{"compound": "1.3×10²¹ cm⁻³ Zn-doped SiC (polytype 4H, P63mc, C-site dopant fraction 2.78%)", "system": "neutral impurity under periodic boundary conditions, hexagonal-layer site surrounded by 4 Si, site-symmetry group 3m, cell held at the undoped r2SCAN lattice, without spin-orbit coupling", "method": "LAK on r2SCAN geometries", "remark": "not checked against measurements; another form is close in energy, and other methods may prefer it", "calculated centroid of the majority-spin Zn p-derived in-gap level, measured from the valence band maximum [eV]": 1.27, "calculated lowest energy of the majority-spin Zn p-like state in the forbidden gap, measured from the valence-band maximum [eV]": 0.64, "calculated top of the majority-spin Zn p level in the gap above the valence band edge [eV]": 1.81, "filling fraction of the majority-spin Zn p impurity level within the gap [%]": 99, "Zn character of the majority-spin Zn p level in the band gap [%]": 29}